First-principles data

formula	symmetry	case	method	result
Y3Rh9Sn3Si2	P-62m, No. 189	point defect v_{Si}⁰, 34-atom cell	mTASK	DOS near E_F (about ±0.4 eV) 0.341 states/eV per atom
BaSiSe3(001) surface	C2/m, No. 12	16.0 Å film	GGA-PBEsol	ionisation energy 4.90 eV